Q: What does r²SCAN give for MoSi₆W₂ in C222 (-1% (001) biaxial strain)?
A: The strain energy Es is 3.843 meV per atom and the mean in-plane stress (negative in compression) is -4.724 GPa.

Task: estimate the EAM (force field) result for CuZr in Cm (-2.4% (100) biaxial strain) (remark: doubtful: it relaxed to a cell whose proportions differ from the given one's by over 8%).
Answer: strain energy Es 9.111 meV per atom and mean in-plane stress (negative in compression) -3.126 GPa

Task: estimate the r²SCAN result for Al₂CoRu in P4/mmm (P = 3 GPa).
Answer: average volume per atom 12.2 Å^3/atom

Task: estimate the PBE result for GeO₄Si in P2₁.
Answer: average volume per atom 15.5 Å^3/atom

Task: estimate the PBE result for InLiO in P4/mmm.
Answer: E_f -1.11 eV atom⁻¹

Task: estimate the PBEsol result for an isolated sheet of NbS₂ (lattice fixed to that of NbSe₂).
Answer: electronic density of states near the Fermi level (within about 0.2 eV) 0.659 states/eV per atom

Task: estimate the PBE result for GeO₆Si₂ in C222 (uniaxially strained by +0.5% along [100]).
Answer: electron band mass 0.54 m₀

Q: What does r²SCAN give for HfO2 in Pca21 (at 7.5 GPa)?
A: The maximum first-shell O–neighbour separation r_max is 2.193 Å and the volumetric strain is -2.996 %.

Q: What does LDA give for La₂NiO₆Sn in P4/mmm (remark: doubtful)?
A: The largest on-site spin moment is 0.518 μ_B.

Task: estimate the PBE result for CuMgZn in Imma.
Answer: electronic density of states near the Fermi level (within about 0.2 eV) 0.231 states/eV per atom

Task: estimate the PBE result for B₄MoW in P6̄m2.
Answer: E_f -0.39 eV atom⁻¹

Q: What does PBEsol give for MnO₂S₂V in Pm?
A: The shortest O–neighbor distance in the first coordination shell is 1.766 Å and the maximum first-shell O–neighbour separation r_max is 1.967 Å.

Task: estimate the r²SCAN result for Ga₂N₆ScY₃ in C2/m (remark: doubtful).
Answer: electron band mass 0.37 m₀

Task: estimate the TPSS result for La3LuO6 in Pm.
Answer: calculated minimum direct energy gap 4.177 eV

Task: estimate the PBEsol result for NdAuAl in P63/mmc.
Answer: electronic density of states near the Fermi level (within about 0.2 eV) 2.345 states/eV per atom, spin polarization near EF 73.96 % and largest on-site spin moment 3.067 μ_B

Q: What does r2SCAN+D3(BJ) give for SnSi3O8 in Immm?
A: The lowest optical phonon frequency at Γ (imaginary shown as negative) is 83.96 cm^-1, the ⟨ε∞⟩ is 3.468 and the directionally averaged long-wavelength refractive index is 1.862.